We ran GGA-PBEsol on substitutional Zn on the In site (ZnIn) in bixbyite In2O3 (indium site with C2 site symmetry, charge-neutral, 1 unpaired electron) (remark: its small supercell probably lowers the symmetry; sensitive to a small gap between the defect's levels) and found that its minimum principal value of the onsite force-constant tensor Φ_ii of the zinc atom is 5.1 eV/Å², its on-site force constant of Zn along the intermediate principal axis is 8.7 eV/Å² and its largest eigenvalue of the on-site force-constant matrix of Zn is 9.3 eV/Å².